1. Mg2Hg2BeZn3S8 (space group Pm): DFT (PBEsol) calculated band gap 1.01 eV
2. Sr2CuPd3P4 (space group P-4m2), -3% biaxial strain in the (001) plane: revTPSS (remark: doubtful) density of electronic states g(E) within roughly 0.2 eV on either side of the Fermi level 0.317 states/eV per atom
3. ordered ZrSe0.5S0.5 (space group Aem2): r2SCAN meta-GGA (remark: doubtful: it includes the strain energy of another functional's geometry) enthalpy of formation -1.50 eV atom⁻¹
4. KBiHfTiO6 (space group F-43m): GW (G0W0 from PBE) calculated minimum vertical band gap 1.797 eV
5. Cr3Se4 (space group R-3): r2SCAN meta-GGA (remark: doubtful: the average over energy may be far from the value at the Fermi level itself, and can even change the other way) density of electronic states g(E) within roughly 0.4 eV on either side of the Fermi level 0.697 states/eV per atom
6. Sc5Ni (space group C2/m): SCAN density of electronic states g(E) within roughly 0.2 eV on either side of the Fermi level 1.304 states/eV per atom
7. Cu3AlS4 (space group I-42m): MACE-MPA-0 (machine-learned potential) elastic modulus C44 37.39 GPa, Poisson's ratio (Voigt–Reuss–Hill average) 0.352, longitudinal wave velocity of the polycrystalline aggregate 5.293 km/s, isotropic aggregate V_S 2.529 km/s, θ_D^el 320.7 K
8. ScIr2Co (space group P4/mmm): SevenNet-l3i5 (machine-learned potential) elastic modulus C44 112.5 GPa, Poisson's ratio (Voigt–Reuss–Hill average) 0.351, longitudinal wave velocity of the polycrystalline aggregate 4.730 km/s, isotropic aggregate V_S 2.266 km/s, θ_D^el 309.1 K